(11-20)-oriented Al2CS surface [R3m], 5.1 Å film by HSEsol (remark: doubtful: the step to a band edge, which was taken from another method's bands, may not hold here) → ionization energy 4.92 eV
IrNi2Cu2Al5 [Cm] by GGA-PBEsol → density of states within about 0.4 eV of the Fermi level 0.355 states/eV per atom
GeSi2C2Sn [P3m1], Ga_Ge center, 1 in 9 by optB88-vdW (remark: doubtful: it includes the strain energy of another functional's geometry) → substitution energy -0.04 eV
(0 1 0)-oriented WMo surface [Cmmm], 11.1 Å film by GGA-PBE (remark: doubtful: it includes the strain energy of another functional's geometry) → surface energy 3.02 J/m2
RbNaF2 [R-3m], V_F⁰ center, 28-atom cell by LAK → net spin moment of the cell 1 μB, largest spin moment on one atom 0.027 μB
TiPtSi2 [Pmn21] by GGA-PBEsol → volume 14.2 Å³/atom
(0 0 1)-oriented ZnP2O6 surface [C2/c], 9.5 Å film by vdW-DF-cx → electron affinity 4.91 eV
Mg3ZnTe4 [P-43m], I substituting for Te, 1 in 16 by PBE0 → largest spin moment on one atom 0.066 μB
InGaS2 [R3m], nanosheet, 3 layers by HSE06@PBE (remark: doubtful) → electron affinity 4.75 eV
BaSeS [Cc], (010) surface, 7.2 Å film by PBE+D3(BJ) → ionization energy 3.67 eV
Hg2ZnTe3 [C2], Zn_Te⁰ center (2-fold site), 24-atom cell, from the pure elements by r²SCAN → formation energy 1.40 eV
(1 0 0)-oriented CsCNS surface [Pnma], 11.9 Å film by MACE-MPA-0+D3(BJ) (machine-learned potential) → surface energy 0.26 J/m2